Ge-site Zn in Ca3Ru4Ge4 (I-43m) (substituted fraction x = 1/12) was studied in DFT-PBEsol, where its density of states N(E) averaged over approximately E_F ± 0.4 eV equals 0.565 states/eV per atom.
Within r2SCAN+SOC, BaMnGa2Ge (P2/m) is found to have a density of states N(E) averaged over approximately E_F ± 0.4 eV of 0.364 states/eV per atom.